Calculated properties

tetragonal TlLaMgTeO6 (P4/nmm), (001) surface; r2SCAN+rVV10; surface energy: 0.87 J/m²
triclinic CaNbO3 (P-1), (010) surface; r2SCAN meta-GGA; surface energy: 1.05 J/m²
orthorhombic VAuB (Cmcm); r2SCAN meta-GGA; formation energy: -0.44 eV per atom
trigonal MoB2S4 (P3m1); HSE06 hybrid DFT; calculated least direct gap: 2.46 eV; calculated band gap with spin-orbit coupling: 1.89 eV
orthorhombic GeTeSe (I212121); r2SCAN+rVV10; magnetic moment: 0.00 μB per atom
tetragonal Cr2IrNb3O12 (I41md); r2SCAN+U; largest atomic moment: 2.41 μB; magnetisation: 0.00 T; lead of parallel spins over the best other order: -2 meV per magnetic atom
rhombohedral Sr3PbGa2Ta2O12 (R-3), (10-11) surface; r2SCAN meta-GGA; surface energy: 1.20 J/m²
tetragonal titanium trialuminide (TiAl3) (I4/mmm); r2SCAN meta-GGA; density: 3.43 g/cm³; energy above competing phases: -68 meV/atom; cohesive energy: 4.30 eV/atom; states at Fermi level: 0.31 per eV per atom; vs experimental value: TiAl3 (D0_22, I4/mmm): density 3.369 g/cm³